Simulation summary

Task: estimate the HSE06 on r2SCAN geometries result for an O atom (bonded to 2 Ga and 1 Zn; 3.00 Å from the defect) at interstitial H (charge -1; as H on metal; nearest metals In at 1.8 Å, Ga at 2.7 Å, Ga at 2.7 Å, Zn at 2.8 Å and Zn at 2.9 Å) in amorphous In-Ga-Zn-O (In:Ga:Zn = 1:3:2) (remark: such values missed their lab check; a learned potential made the glass; usually not the lowest form at this charge).
Answer: C_Q (e²qQ/h) of ¹⁷O 4.58 MHz

Task: estimate the LAK on r2SCAN geometries result for an O atom (neighbours Zn at 1.91 Å (which has 3 O), Zn at 2.01 Å (4 O), Zn at 2.05 Å (4 O), Zn at 2.08 Å (4 O); 3.82 Å from the defect) at an O vacancy holding one H (charge 0; as H on metal; the missing O was bonded to 5 Zn; nearest metals Zn at 2.0 Å, Zn at 2.2 Å, Zn at 2.2 Å, Zn at 2.4 Å and Zn at 2.4 Å) in a-Ga-Zn-O (cation ratio Ga:Zn = 1:5) (remark: a learned potential made the glass; it may ionize in a larger cell; this form is never the stable one in HSE06).
Answer: l = 0 component of the spin population in the atom's PAW augmentation sphere 0.005 electrons and p component of the local spin magnetization in the PAW sphere 0.054 electrons

Q: What does LAK ΔSCF on r2SCAN geometries give for a Zn atom (neighbours O at 1.93, 1.98, 2.01 and 2.04 Å; nearest metal Zn at 3.02 Å; 3.02 Å from the defect) at interstitial H (charge +1; as a hydroxyl; nearest metals Ga at 2.4 Å, In at 2.4 Å, In at 2.7 Å, Zn at 2.8 Å and Zn at 3.0 Å) in amorphous In-Ga-Zn-O (In:Ga:Zn = 2:1:2) (remark: not checked against measurements; a learned potential made the glass; without the cell's charged background, about 0.2 eV higher per unit of positive charge)?
A: The Zn 2p chemical shift in binding energy, referenced to the average of all Zn sites in the defect-free film is -0.09 eV.

Q: What does transition-state theory on optB88-vdW//r2SCAN+rVV10 give for HfCl4 adsorbed on a full inhibitor layer of bis(dimethylamino)dimethylsilane (bound by SiMe2(NMe2)2 + H* → SiC4H12N* + C2H7N; 2.0 per nm²), less one molecule per cell, on β-Si3N4(0001) with surface group densities of 6.0 nm⁻² (OH) and 6.0 nm⁻² (NH) (surface cell area 1.50 nm², p = 10 Pa) (remark: not checked against measurements; the slab has a lower form; with estimated vibrations)?
A: The log₁₀ of the equilibrium fractional surface coverage of the undissociated molecule at 250 °C, reactions excluded is 0.0.